1. HfTa₂N (P4/nmm), molybdenum atom occupying a hafnium lattice site, substitution level 1/8: DFT-PBEsol substitution energy 2.56 eV
2. ZrRhAs (Pnma): rVV10 (remark: doubtful) density of states within about 0.4 eV of the Fermi level 0.315 states/eV per atom
3. PdPtNi₂Si₄ (Pm): LAK (remark: doubtful: it includes the strain energy of another functional's geometry) formation energy -0.38 eV/atom
4. Ga3Al5As8 (Pm), neutral As vacancy (site 3 of 8), 32-atom cell: DFT-HSE06 (remark: doubtful) net spin moment of the cell 0.500 μB, largest spin moment on one atom 0.072 μB
5. Y₂ZrRh₃(101̄0) surface (P3̄m1), film 4.1 angstroms in thickness: r²SCAN+SOC calculated band gap 0.00 eV
6. AuSb (R3̄m), bismuth atom occupying an antimony lattice site, substitution level 1/14: DFT-r2SCAN lattice constant a 4.133 Å, lattice constant c 19.21 Å, mean distance from the doped site to its 3 nearest neighbours 2.835 Å, change in volume per atom 0.704 %
7. BiAlTe₃(010) surface (P2₁/m), film 16.6 angstroms in thickness: MS0 (remark: doubtful: it includes the strain energy of another functional's geometry) surface energy 0.14 J/m2
8. ZnTiN2 (Pna21), (010) surface, 6.5 Å film: DFT-HSE06 ionization energy 5.02 eV
9. NbSn3S8 (P3m1), Br substituting for S (site 3 of 8), 1 in 24: r²SCAN+D3(BJ) density of states within about 0.4 eV of the Fermi level 0.278 states/eV per atom
10. ordered CuInSe₁.₂₅S₀.₇₅ (Imm2): DFT-r2SCAN mean distance from Se to its 4 nearest neighbours 2.520 Å
11. Sc₃Ru₂Co(010) surface (Cmmm), film 6.6 angstroms in thickness: SevenNet-0 (machine-learned potential) surface energy 1.74 J/m2
12. AgCu₄(100) surface (P4/nmm), film 10.8 angstroms in thickness: HSE12s density of states within about 0.2 eV of the Fermi level 0.234 states/eV per atom
13. LaNiBN(100) surface (P4/nmm), film 3.7 angstroms in thickness: DFT-PBEsol surface energy 1.65 J/m2
14. Fe₅B₂(100) surface (Cmmm), film 5.8 angstroms in thickness: DFT-HSE06 (remark: doubtful: it includes the strain energy of another functional's geometry) surface energy 2.67 J/m2
15. ordered Sr₃Al₀.₅Ga₀.₅O (Fm3̄m): DFT-PBEsol formation energy -1.22 eV/atom
16. Ta₂WN₃ (P6̄m2): DFT-r2SCAN density of states within about 0.2 eV of the Fermi level 0.355 states/eV per atom
17. GaSBr (Pmn21), sheet, 3 layers: MACE-MPA-0+D3(BJ) (machine-learned potential) cleavage energy 0.27 J/m2
18. A15 Nb₃Al (Pm3̄n), scandium atom occupying a niobium lattice site, substitution level 1/24: DFT-PBEsol substitution energy 0.17 eV
19. Y₃MoC₃ (Cmcm), neutral molybdenum-on-yttrium antisite defect (site 1 of 2), 28-atom cell, μ_i = μ_i(pure element): PET-OMat-S (machine-learned potential) formation energy 1.34 eV
20. Ti₅Pd(100) surface (Cmmm), film 6.6 angstroms in thickness: r²SCAN+SOC (remark: doubtful: it includes the strain energy of another functional's geometry) surface energy 1.95 J/m2
21. alpha-PbO2-type SnO₂(110) surface, film 11.0 angstroms in thickness: DFT-HSE06 mean distance to the nearest neighbour 2.008 Å, distance between the film's outermost nuclei 9.706 Å, shortest distance between two atoms 1.940 Å
22. ordered GaTe₀.₂₅S₀.₇₅ (P3m1), neutral tellurium-on-gallium antisite defect (site 4 of 4), 32-atom simulation cell: r²SCAN+D3(BJ) (remark: doubtful: the moment doesn't fit the electron count, so bands are partly filled on this k-mesh) net spin moment of the cell 1.211 μB, largest spin moment on one atom 0.198 μB
23. CoSi₄ (P3₁21), arsenic atom occupying a silicon lattice site (site 2 of 3), substitution level 1/24: DFT-r2SCAN substitution energy 0.18 eV
24. Y₂Pd₂Al(101) surface (P4/mbm), film 11.7 angstroms in thickness: r²SCAN+SOC density of states within about 0.2 eV of the Fermi level 0.614 states/eV per atom
25. ZrWGe (Pnma): DFT-PBEsol volume 17.1 Å³/atom
26. Zn2SSe (Pm), neutral S vacancy (site 4 of 4), 32-atom cell, from the pure elements: r²SCAN+D4 (remark: doubtful: it includes the strain energy of another functional's geometry) formation energy 4.33 eV
27. Hf2VCN2 (P3m1), (11-20) surface, 4.7 Å film: DFT-r2SCAN mean distance to the nearest neighbour 2.045 Å, distance between the film's outermost nuclei 3.109 Å, shortest distance between two atoms 1.908 Å
28. ordered Cd₀.₆Zn₀.₄S₀.₆Te₀.₄(010) surface (Cm), film 8.3 angstroms in thickness: DFT-HSE06 ionization energy 6.23 eV
29. cubic Y₂O₃ (Ia3̄), cadmium atom occupying an yttrium lattice site (site 1 of 2), substitution level 1/16: r²SCAN+D3(BJ) calculated widest gap near the Fermi level 4.074 eV, calculated gap between filled and empty levels 0.000 eV; vs experiment: undoped Y2O3 (Ia-3): band gap 5.6 eV (approximate)
30. Co2GaGe2 (P-3m1), (0001) surface, 4.7 Å film: DFT-HSE06 calculated band gap 0.00 eV
31. ordered ZnSn₀.₅Si₀.₅As₂ (I4̄2m): DFT-r2SCAN calculated band gap 0.38 eV
32. InGeTe₃(100) surface (P2₁/m), film 11.1 angstroms in thickness: DFT-r2SCAN density of states within about 0.2 eV of the Fermi level 0.352 states/eV per atom